Computed values

1. D022 Al3V (I4/mmm): SCAN site-resolved spin magnetic moment of V 0.35 μB